Simulation summary

When W2PbO7 in Fmm2 is calculated with DFT (r2SCAN), the formation energy per atom is -2.04 eV per atom.